- C (Fd-3m), N on C's site next to S on C's site, charge +2, spin 1/2, about C3v symmetry, nucleus: C with 4 C at 1.53 to 1.55 Å, 3.17 Å from the atom with the most spin, mean of 6 alike: DD-PBE0 on HSE06 geometries isotropic HFCC for ¹³C 6.76 MHz, ¹³C anisotropic hyperfine parameter b (A∥ = a + 2b) 0.83 MHz, Voronoi spin population of the atom 0.005 electrons
- rhombohedral AlF$_3$, Se replacing F: r2SCAN with HSE06 band edges (remark: an unsure finite-size correction; the carriers may be the host's own; a charge may not be stable; the host's gap may be too narrow; this method missed its lab check) transition level ε(+5/+4) measured from the VBM 0.41 eV, transition level ε(+5/+4) measured down from the CBM 10.11 eV, transition level ε(+4/+3) measured from the VBM 1.13 eV, transition level ε(+4/+3) measured down from the CBM 9.38 eV
- interstitial hydrogen close to the interface between Si$_3$N$_4$ and GaN(1$\bar{1}$00), 3.4 Å into the amorphous Si3N4 from interface 2, bonded to 1 N at charge +1, bonded to 1 Si at charge -1, Fermi level at the VBM of GaN, against H2 molecules: HSE06 (remark: one site in one model; not converged with the cell's size; not checked against measurements) E$_f$ (q = +1) -3.30 eV
- pristine Mo(110) slab, band of the bend of CH bonded to two C and two Mo (mixed with the bend of CH bonded to two C and Mo; C-C stretch of CH bonded to two C and two Mo; the 6th highest in wavenumber of 7 such; 2 modes per cell) at the reacting site after the step RuCp2 → Ru(C5H5)* + C5H5*, cell area 1.1 nm²: PBEsol (remark: such values missed their lab check in r2SCAN+rVV10; the product may have lower forms) harmonic vibrational frequency (intensity-weighted average) 842 cm⁻¹
- amorphous Ga-Zn oxide (Ga:Zn = 5:1), O atom (bonded to 3 Ga; 2.86 Å from the defect) at interstitial H (charge -1; as H on metal; nearest metals Ga at 1.5 Å, Zn at 2.2 Å, Ga at 2.7 Å, Ga at 3.0 Å and Ga at 3.3 Å): r2SCAN (remark: such values missed their lab check; a learned potential made the glass; usually not the lowest form at this charge; includes a lasting rearrangement of the glass) ¹⁷O quadrupolar coupling constant C_Q 6.46 MHz, electric-field-gradient (EFG) asymmetry η 0.12
- hydroxylated monoclinic ZrO2(-111), with 4.5 bridging OH per nm², band of the rock of CH3 bonded to Si (the higher in wavenumber of 2 such; 3 modes per cell) at the reacting site after the step O-H* + SiMe3(NMe2) → O-SiMe3* + HNMe2, 1.3 nm² cell: rev-vdW-DF2 (remark: such values missed their lab check in r2SCAN+rVV10; the product may have lower forms) harmonic vibrational frequency (intensity-weighted average) 837 cm⁻¹
- otherwise hydrogen-terminated Si(111) surface, band of the umbrella of SiH3 bonded to Si (one mode per cell) at the reacting site after the step SiH4(g) → SiH3* + H* (at two neighbouring top atoms (bare Si and bare Si)), cell area 1.2 nm²: rev-vdW-DF2 (remark: not checked against measurements; the product may have lower forms) integrated IR absorption intensity per cell, polarised along the surface normal 100 km/mol
- SnO$_2$ glass, one Ne atom: r2SCAN+rVV10 (remark: not checked against measurements; a learned potential made the glass) median percolation barrier for permeation through 5 glass cells, each measured from the free gas 2.70 eV, zero-point-corrected permeation barrier (maximum along the most favorable pathway through the glass, referenced to the isolated gas-phase species, median of 5 simulation cells) 2.76 eV, migration barrier from the lowest-energy site to the highest saddle point on the most favorable path through the glass, median across 5 simulation cells 2.23 eV, E$_{diff}$ incl. ZPE (top of easiest path through the glass vs. lowest site, median of 5 cells) 2.24 eV